Computed values

[r²SCAN+rVV10] cluster of 4 Sn atoms on graphene, most favorable stacked or standing-up configuration (remark: the heaped form may be barely stable, or a saddle): shortest Sn-Sn distance in the cluster = 2.82 Å, distance to the nearest surface C atom = 3.75 Å, Q_Bader of the cluster = 0.05 e, Hirshfeld net spin population N↑ − N↓ of the cluster = 0.0 μB, adhesion energy of the cluster to the support, without cluster relaxation energy (positive = attractive) = 0.37 eV